Calculated properties

- ScTa2NbRe2 (Cm): RPBE (remark: doubtful: it includes the strain energy of another functional's geometry) ScNb3Re2–ScTa3Re2 mixing energy (Cm endmembers as reference) 6.446 meV atom⁻¹